Crystal; Space group; Case; Method; Remark; Energy of substitution [eV]
orthorhombic Cs4Cu2SbBi; Amm2, #38; substitutional Hg on the Cu site, 1 in every 8 substituted; PET-OMat-S (machine-learned potential); -; -0.21
B11 AuTi; -; substitutional Al on the Ti site, 1 in every 16 substituted; MACE-MPA-0 (machine-learned potential); -; 0.24
orthorhombic TiNaCsO3; Cmcm, #63; substitutional Se on the O site (6-fold site), 1 in every 24 substituted; DFT (r2SCAN); -; 3.36
GeS2; Fdd2; Sn substituting for S (site 1 of 3), 1 in 24; SevenNet-0 (machine-learned potential); -; 0.45
hexagonal Ga2Mo2C; P63/mmc, #194; substitutional Ni on the Ga site, 1 in every 16 substituted; DFT-PBEsol; -; 1.48
tetragonal OsRbCsO4; I-4, #82; substitutional K on the Rb site, 1 in every 4 substituted; PET-OMat-S+D3(BJ) (machine-learned potential); -; -0.04
CuSn2S4; I41/amd; Cd substituting for Cu, 1 in 4; DFT (LDA); doubtful: it includes the strain energy of another functional's geometry; 0.03
monoclinic TaTe4; C2/c, #15; substitutional Co on the Ta site, 1 in every 6 substituted; DFT (LDA); doubtful: it includes the strain energy of another functional's geometry; 2.50
triclinic Al5PtCo2Ir2; P-1, #2; substitutional Pb on the Al site (next to 6 Al, 3 Co, 4 Ir and 1 Pt), 1 in every 15 substituted; hybrid DFT (HSE06); -; 4.14
tetragonal Co4Mn3Si; I4/mmm, #139; substitutional As on the Si site, 1 in every 4 substituted; r2SCAN+rVV10; -; 0.80
orthorhombic Ir2Ta; Pnma, #62; substitutional Ti on the Ta site, 1 in every 8 substituted; hybrid DFT (HSE06); -; -0.34
orthorhombic Al2SrSe4; Cccm, #66; substitutional In on the Al site, 1 in every 16 substituted; DFT (r2SCAN); -; 1.10
Cu3PSe4; I-42m; Sn substituting for P, 1 in 5; hybrid DFT (HSE06); doubtful: it includes the strain energy of another functional's geometry; -0.47
cubic Sn7Ru3; Im-3m, #229; substitutional Zn on the Sn site (7-fold site), 1 in every 28 substituted; r2SCAN+D3(BJ)-ATM; doubtful; 1.04
Mg3Cu8In; Cm; Mn substituting for Cu (site 1 of 4), 1 in 24; hybrid DFT (HSE06); doubtful: it includes the strain energy of another functional's geometry; 0.31
Sn2Ge3SSe4; Cm; Sb substituting for Sn (next to 6 Se), 1 in 6; BEEF-vdW; doubtful: it includes the strain energy of another functional's geometry; 1.19
Co; Fm-3m; Ca substituting for Co, 1 in 27; GAM; -; 3.01
tetragonal Rh2BaP2; I4/mmm, #139; substitutional Ir on the Rh site, 1 in every 10 substituted; rev-vdW-DF2; doubtful: it includes the strain energy of another functional's geometry; 0.29
tetragonal TiSrO3; -; substitutional Ru on the Ti site, 1 in every 8 substituted; DFT-PBEsol; -; 6.78
SrCa2ZnN; Pmmm; Ba substituting for Sr, 1 in 6; MACE-MPA-0 (machine-learned potential); -; 0.38
V12AuSi3; Pmmm; Mn substituting for V (site 4 of 5), 1 in 24; DFT-PBEsol; -; -0.18
orthorhombic HgCu2GeS2Te2; Fmm2, #42; substitutional Mg on the Cu site, 1 in every 8 substituted; hybrid DFT (HSE06); -; -0.98
rhombohedral Ti2WZr2C5; R-3m, #166; substitutional P on the C site (next to 6 Ti), 1 in every 20 substituted; DFT (r2SCAN); -; 0.44
Co2ZrSi2; I4/mmm; Mg substituting for Co, 1 in 10; DFT-PBEsol; -; 2.41